HSE predicts that TiV₂NbO₈ (space group P2/m, #10) has a magnetization M of 0.25 μB/atom.

r²SCAN gives NbMo₃CN₃ (space group P3m1, #156) (+0.8% biaxial strain in the (0001) plane) a V/N of 10.5 Å³/atom.

PET-MAD-S 1.6 (machine-learned potential) predicts that HfNb₂MoC₄ (space group C2/m, #12) (-1.5% uniaxial strain along [001]) has a strain energy of 2.715 meV per atom and a uniaxial tensile stress (negative in compression) of -5.222 GPa.

HISS predicts that Ba2Cd4InSi3 (space group P-4m2) has a D(E) averaged from about 0.2 eV below to about 0.2 eV above EF of 0.238 states/eV per atom.

r²SCAN predicts that Zr₄GaSiC₂ (space group P6̄m2, #187) has a V/N of 16.6 Å³/atom.

PET-OMat-S (machine-learned potential) predicts that Cd₅ZnSTe₅ (space group Pmm2, #25) has a bulk modulus of 38 GPa.

r²SCAN gives Ag2HgSnS2Te2 (space group Aem2) a ΔEf of -0.22 eV per atom.

r2SCAN+rVV10 predicts that CrMoS4Cl (space group P4/nmm) has a D(E) averaged from about 0.4 eV below to about 0.4 eV above EF of 0.237 states/eV per atom, a Hill-averaged shear modulus GH of 17.79 GPa, a polycrystalline Young's modulus (Hill) of 45.83 GPa, a maximum spin magnetic moment on a single atom of 2.774 Bohr magnetons and a ν_VRH of 0.288.

r²SCAN gives Ni2CoGaO6 (space group R3) (+3% biaxial strain in the (0001) plane, other dimensions held) a magnetization M of 0.20 μB/atom.

PET-OMat-S (machine-learned potential) predicts that Mn₂CoAl₃ (space group P4/mmm, #123) (+3% biaxial strain in the (001) plane) has a strain energy of 11.17 meV per atom and a mean in-plane stress (negative in compression) of 3.269 GPa.

r²SCAN predicts that IrWO₄ (space group I4₁md, #109) (+1.6% uniaxial strain along [100], other dimensions held) has a D(E) averaged from about 0.4 eV below to about 0.4 eV above EF of 0.472 states/eV per atom and a uniaxial tensile stress (negative in compression) of 7.156 GPa.

r²SCAN predicts that FePTe (space group P2₁/c, #14) has a bulk modulus of 130 GPa.

GGA-PBEsol gives Cu₂CdGeSe₂Te₂ (space group C2, #5) a calculated E_gap of 0.00 eV.

PBEsol+DMFT gives Pb₂FeTaO₆ (space group Pmm2, #25) (+2% uniaxial strain along [001]) (remark: not the ground state) a calculated E_gap of 1.94 eV.

AM05 predicts that Ti₄PdPtNi₂Si₄ (space group Pm, #6) has an average electron effective mass of 1.31 m_0.

MACE-MPA-0 (machine-learned potential) gives Al₄W₅ (space group I4/mmm, #139) a ΔEf of 0.03 eV per atom.

r²SCAN gives In₆S₂Te₇ (space group C2/m, #12) a theoretical density of 5.947 g cm⁻³, an average nearest-neighbour interatomic distance of 2.773 angstrom, a cell length a of 20.41 angstrom, a lattice constant b of 4.162 angstrom, a lattice parameter c of 14.04 angstrom and a conventional-cell β of 129.6 °.

r2SCAN+D3(BJ) gives C₁₁H₁₃ClN₂O (space group P1̄, #2) (+1.5% uniaxial strain along [100], other dimensions held) (remark: doubtful) an average electron effective mass of 5.00 m_0.

HSE gives Pb₅HgSe₆ (space group C2/m, #12) (+0.75% biaxial strain in the (001) plane) a V/N of 28.7 Å³/atom.

HSE predicts that Fe₂Pd₃Ni₃ (space group Pmmm, #47) (remark: doubtful: it relaxed to a cell whose proportions differ from the given one's by over 8%) has a V/N of 13.4 Å³/atom.

evGW0@r2SCAN predicts that Sb2SnTeSe4 (space group P1) has a calculated min. direct gap of 2.038 eV.

r²SCAN gives Y2ZrP3 (space group P-3m1) a D(E) averaged from about 0.2 eV below to about 0.2 eV above EF of 0.266 states/eV per atom.

PET-OMat-S (machine-learned potential) gives Ti5Zn2 (space group C2/m) a ΔEf of -0.11 eV per atom.

v2-sregTM predicts that YZr₈ (space group P6/mmm, #191) (on the lattice of ScZr8) has a D(E) averaged from about 0.2 eV below to about 0.2 eV above EF of 0.704 states/eV per atom.